CuMgO7P2 (P21/c) / r2SCAN / me* (DOS): 23 m_0 / conduction-band effective DOS at 300 K: 2.8e+21 cm⁻³ / energy separation to the next conduction band of the same spin: 0.00 eV / mh*: 33 m_0 / hole DOS mass mdh: 15 m_0 / effective valence band density of states (300 K): 1.4e+21 cm⁻³
BeKP (Pnma) / r2SCAN / energy separation between the two highest valence bands: 0.00 eV
DyO2PmSe (P21/m) / HSE06 (remark: 4f levels left out) / calculated minimum direct energy gap: 3.77 eV
α-GeTe (R3m) / r²SCAN+rVV10 shifted to the HSE06 gap / refractive index in the long-wavelength limit: 5.77 / electronic dielectric constant: 33.3 / 589 nm refractive index: 5.84 / long-wavelength refractive-index anisotropy: 0.554 / optical anisotropy Δn (589 nm): 0.500 / E_onset (direct absorption, α = 1/μm): 0.98 eV; vs measured: refractive index = 6 (distorted rock-salt, electronic part, low-frequency (long-wavelength) limit), electronic permittivity = 36 (295 K)
C10H6Cl6CoN2 (P-4b2) / r²SCAN+rVV10 / hole effective mass along the c axis: 10 m_0
Cl6RbSnTl (P-31c) / r²SCAN+rVV10 / heat of formation: -1.48 eV atom⁻¹
CoNb4P (P4/mcc) / r2SCAN / average Bader charge of Nb: 0.66 e / average Bader charge of Co: -1.27 e / average Bader charge of P: -1.38 e
NaFeCrF6 (P321) / r²SCAN+U / NN Cr–F separation: 1.92 Å / NN Fe–F separation: 2.06 Å / NN Na–F separation: 2.23 Å